Calculated properties

r²SCAN+rVV10 gives a (11-20)-oriented surface of SrGa2Sb2O7 (space group R32, rhombohedral) a surface energy of 0.86 J/m^2.